TaMn3 in P3m1, trigonal by r2SCAN → Drude plasma energy ħΩ_p 1.27 eV, root mean square (RMS) electron velocity on the Fermi surface 1.24 ×10⁵ m/s, ρ·λ 42.1 ×10⁻¹⁶ Ω m², min. plasma freq. 1.15 eV, maximum Drude plasma frequency 1.49 eV, ρλ along the most favorable axis 32.7 ×10⁻¹⁶ Ω m²
Sr2AgSn2 in C2/m, monoclinic by r2SCAN → Drude plasma energy ħΩ_p 2.73 eV, root mean square (RMS) electron velocity on the Fermi surface 4.78 ×10⁵ m/s, ρ·λ 32.9 ×10⁻¹⁶ Ω m², min. plasma freq. 1.90 eV, maximum Drude plasma frequency 3.42 eV, ρλ along the most favorable axis 22.1 ×10⁻¹⁶ Ω m²
BaAu2InSe4 in I222, orthorhombic by r2SCAN+rVV10 → Drude plasma energy ħΩ_p 2.17 eV, root mean square (RMS) electron velocity on the Fermi surface 3.94 ×10⁵ m/s, ρ·λ 45.2 ×10⁻¹⁶ Ω m², min. plasma freq. 1.89 eV, maximum Drude plasma frequency 2.36 eV, ρλ along the most favorable axis 41.3 ×10⁻¹⁶ Ω m²
Ag7Zn4Al in C2/m by r2SCAN → Drude plasma energy ħΩ_p 8.28 eV, root mean square (RMS) electron velocity on the Fermi surface 13.0 ×10⁵ m/s, ρ·λ 9.53 ×10⁻¹⁶ Ω m², min. plasma freq. 7.81 eV, maximum Drude plasma frequency 8.59 eV, ρλ along the most favorable axis 8.96 ×10⁻¹⁶ Ω m²
PtTeS in C2/m by r2SCAN+rVV10 → Drude plasma energy ħΩ_p 1.78 eV, root mean square (RMS) electron velocity on the Fermi surface 3.73 ×10⁵ m/s, ρ·λ 61.8 ×10⁻¹⁶ Ω m², min. plasma freq. 1.61 eV, maximum Drude plasma frequency 1.94 eV, ρλ along the most favorable axis 55.1 ×10⁻¹⁶ Ω m²
V3MoRu in C2/m by r2SCAN → Drude plasma energy ħΩ_p 5.19 eV, root mean square (RMS) electron velocity on the Fermi surface 5.05 ×10⁵ m/s, ρ·λ 9.94 ×10⁻¹⁶ Ω m², min. plasma freq. 5.01 eV, maximum Drude plasma frequency 5.30 eV, ρλ along the most favorable axis 9.59 ×10⁻¹⁶ Ω m²
Ti5NbRh4 in P4/mmm, tetragonal by r2SCAN → Drude plasma energy ħΩ_p 4.20 eV, root mean square (RMS) electron velocity on the Fermi surface 3.35 ×10⁵ m/s, ρ·λ 9.90 ×10⁻¹⁶ Ω m², min. plasma freq. 2.02 eV, maximum Drude plasma frequency 4.94 eV, ρλ along the most favorable axis 7.18 ×10⁻¹⁶ Ω m²
BaPdP2 in Amm2, orthorhombic by r2SCAN+rVV10 → Drude plasma energy ħΩ_p 3.32 eV, root mean square (RMS) electron velocity on the Fermi surface 4.53 ×10⁵ m/s, ρ·λ 22.0 ×10⁻¹⁶ Ω m², min. plasma freq. 1.74 eV, maximum Drude plasma frequency 3.90 eV, ρλ along the most favorable axis 16.3 ×10⁻¹⁶ Ω m²
Y3Mg4Pt4 in Immm by r2SCAN → Drude plasma energy ħΩ_p 3.66 eV, root mean square (RMS) electron velocity on the Fermi surface 4.80 ×10⁵ m/s, ρ·λ 19.0 ×10⁻¹⁶ Ω m², min. plasma freq. 3.39 eV, maximum Drude plasma frequency 3.96 eV, ρλ along the most favorable axis 16.5 ×10⁻¹⁶ Ω m²
Sc3Ag2Ga4 in C2/m, monoclinic by r2SCAN → Drude plasma energy ħΩ_p 3.46 eV, root mean square (RMS) electron velocity on the Fermi surface 3.95 ×10⁵ m/s, ρ·λ 17.6 ×10⁻¹⁶ Ω m², min. plasma freq. 3.09 eV, maximum Drude plasma frequency 3.80 eV, ρλ along the most favorable axis 14.4 ×10⁻¹⁶ Ω m²
CoRuRh2 in P4/mmm, tetragonal by r2SCAN → Drude plasma energy ħΩ_p 6.80 eV, root mean square (RMS) electron velocity on the Fermi surface 5.14 ×10⁵ m/s, ρ·λ 5.86 ×10⁻¹⁶ Ω m², min. plasma freq. 5.76 eV, maximum Drude plasma frequency 7.26 eV, ρλ along the most favorable axis 5.19 ×10⁻¹⁶ Ω m²
PuSe in R-3m by r2SCAN → Drude plasma energy ħΩ_p 0.97 eV, root mean square (RMS) electron velocity on the Fermi surface 1.19 ×10⁵ m/s, ρ·λ 71.8 ×10⁻¹⁶ Ω m², min. plasma freq. 0.55 eV, maximum Drude plasma frequency 1.12 eV, ρλ along the most favorable axis 56.0 ×10⁻¹⁶ Ω m²
Ir6Al2B in Fm-3m, cubic by r2SCAN → Drude plasma energy ħΩ_p 4.56 eV, root mean square (RMS) electron velocity on the Fermi surface 5.09 ×10⁵ m/s, ρ·λ 12.6 ×10⁻¹⁶ Ω m²
LaZn9In2 in R-3m, rhombohedral by r2SCAN → Drude plasma energy ħΩ_p 4.94 eV, root mean square (RMS) electron velocity on the Fermi surface 7.43 ×10⁵ m/s, ρ·λ 16.0 ×10⁻¹⁶ Ω m², min. plasma freq. 3.94 eV, maximum Drude plasma frequency 5.37 eV, ρλ along the most favorable axis 13.6 ×10⁻¹⁶ Ω m²
Mg2MnTi3S8 in R-3m, rhombohedral by r2SCAN → Drude plasma energy ħΩ_p 1.28 eV, root mean square (RMS) electron velocity on the Fermi surface 1.93 ×10⁵ m/s, ρ·λ 61.7 ×10⁻¹⁶ Ω m², min. plasma freq. 0.66 eV, maximum Drude plasma frequency 1.50 eV, ρλ along the most favorable axis 47.0 ×10⁻¹⁶ Ω m²
MgNi5Al6 in Cmmm, orthorhombic by r2SCAN → Drude plasma energy ħΩ_p 5.32 eV, root mean square (RMS) electron velocity on the Fermi surface 6.66 ×10⁵ m/s, ρ·λ 12.2 ×10⁻¹⁶ Ω m², min. plasma freq. 4.96 eV, maximum Drude plasma frequency 5.97 eV, ρλ along the most favorable axis 9.98 ×10⁻¹⁶ Ω m²
Ni5P2 in P6_3cm, hexagonal by r2SCAN → Drude plasma energy ħΩ_p 1.53 eV, root mean square (RMS) electron velocity on the Fermi surface 1.53 ×10⁵ m/s, ρ·λ 36.7 ×10⁻¹⁶ Ω m², min. plasma freq. 1.44 eV, maximum Drude plasma frequency 1.68 eV, ρλ along the most favorable axis 30.6 ×10⁻¹⁶ Ω m²
Ge5Te6 in R-3m by r2SCAN+rVV10 → Drude plasma energy ħΩ_p 3.29 eV, root mean square (RMS) electron velocity on the Fermi surface 4.57 ×10⁵ m/s, ρ·λ 22.9 ×10⁻¹⁶ Ω m², min. plasma freq. 2.64 eV, maximum Drude plasma frequency 3.57 eV, ρλ along the most favorable axis 19.7 ×10⁻¹⁶ Ω m²
TiCoRuZn in P4mm, tetragonal by r2SCAN → Drude plasma energy ħΩ_p 2.98 eV, root mean square (RMS) electron velocity on the Fermi surface 2.98 ×10⁵ m/s, ρ·λ 17.9 ×10⁻¹⁶ Ω m², min. plasma freq. 1.56 eV, maximum Drude plasma frequency 3.48 eV, ρλ along the most favorable axis 13.3 ×10⁻¹⁶ Ω m²
CeAc2CrO6 in Fm-3m by r2SCAN+U → Drude plasma energy ħΩ_p 0.76 eV, root mean square (RMS) electron velocity on the Fermi surface 1.43 ×10⁵ m/s, ρ·λ 242 ×10⁻¹⁶ Ω m²
Zr2NbPt in P4/mmm, tetragonal by r2SCAN → Drude plasma energy ħΩ_p 5.35 eV, root mean square (RMS) electron velocity on the Fermi surface 5.31 ×10⁵ m/s, ρ·λ 9.48 ×10⁻¹⁶ Ω m², min. plasma freq. 4.46 eV, maximum Drude plasma frequency 5.74 eV, ρλ along the most favorable axis 8.25 ×10⁻¹⁶ Ω m²
YNiZn4 in P-6m2 by r2SCAN → Drude plasma energy ħΩ_p 4.71 eV, root mean square (RMS) electron velocity on the Fermi surface 5.05 ×10⁵ m/s, ρ·λ 12.2 ×10⁻¹⁶ Ω m², min. plasma freq. 4.33 eV, maximum Drude plasma frequency 5.39 eV, ρλ along the most favorable axis 10.0 ×10⁻¹⁶ Ω m²
MgNi4Zn in F-43m, cubic by r2SCAN → Drude plasma energy ħΩ_p 4.86 eV, root mean square (RMS) electron velocity on the Fermi surface 3.47 ×10⁵ m/s, ρ·λ 7.51 ×10⁻¹⁶ Ω m²
Sc4Zr2Ge3C3 in C2/c by r2SCAN → Drude plasma energy ħΩ_p 1.99 eV, root mean square (RMS) electron velocity on the Fermi surface 2.63 ×10⁵ m/s, ρ·λ 37.3 ×10⁻¹⁶ Ω m², min. plasma freq. 1.32 eV, maximum Drude plasma frequency 2.27 eV, ρλ along the most favorable axis 28.6 ×10⁻¹⁶ Ω m²